Crystal	Space group	System	Method	Remark	Result
B2 nickel monoaluminide	Pm-3m	with the lattice vectors of IrAl	LDA+SOC	-	density of electronic states g(E) within roughly 0.2 eV on either side of the Fermi level 0.460 states/eV per atom; average v$_{F}$ 6.681 10⁵ m/s; maximum spin magnetic moment on a single atom 0.000 μ_B
InGaNSb	Pmm2	-	r²SCAN	-	average v$_{F}$ 7.673 10⁵ m/s
WMoS$_{4}$	-	2D slab, +1.5% in-plane uniaxial strain perpendicular to the shortest lattice vector, other dimensions fixed	PET-OMAD-S (machine-learned potential)	-	strain energy 2.688 meV atom⁻¹; σ$_{2D}$ (uniaxial, tensile positive) 2.007 N/m
In2GeSiO7	Cm	-2% biaxial strain in the (001) plane	MACE-MPA-0 (machine-learned potential)	-	cell volume per atom 12.7 Å^3/atom
Ca$_{2}$BiTaO$_{6}$	P4/mmm	-	AM05	-	calculated VBM–CBM gap 0.00 eV
niobium diboride	P6/mmm	with the lattice vectors of ZrB$_{2}$	PET-OMAD-S (machine-learned potential)	-	min. optical phonon freq. at Γ (imag. as negative) 332.4 1/cm
NbPBr	P-6m2	-	PBE+D3(BJ)	-	heat of formation -0.41 eV/atom
Ti3MoSi4	Pmmm	-	vdW-DF-cx	-	density of electronic states g(E) within roughly 0.2 eV on either side of the Fermi level 0.600 states/eV per atom
ScTlSe2	R-3m	-	RPBE	-	cell volume per atom 28.2 Å^3/atom
GaHg	P2$_{1}$3	-	GGA-PBE	-	mass density 9.651 g/cc; mean distance to the closest neighbouring atom 2.975 Å; lattice parameter a 5.709 Å; mean distance d$_{avg}$ of the 7 nearest atoms from the Ga site 3.052 Å
Ag2TaSbO6	R-3	-	DFT-LDA	-	calculated min. direct gap 1.601 eV
Fe5Ni	Cmmm	+4.5% shear strain between [100] and [010]	GGA-PBE	-	calculated VBM–CBM gap 0.00 eV
In$_{2}$AlAsSb$_{2}$	Imm2	-	PBE+D3(BJ)	-	calculated VBM–CBM gap 0.00 eV
4H-carborundum	-	-2.4% biaxial strain in (0001), no Poisson relaxation	Tersoff (force field)	-	strain energy 24.00 meV atom⁻¹; mean in-plane stress (negative in compression) -16.24 GPa
GaBNP	P3m1	-	GGA-PBEsol	-	cell volume per atom 11.7 Å^3/atom
Ba2BiTaO6	P4/mmm	at 7.5 GPa	GGA-PBEsol	doubtful	density of electronic states g(E) within roughly 0.2 eV on either side of the Fermi level 0.109 states/eV per atom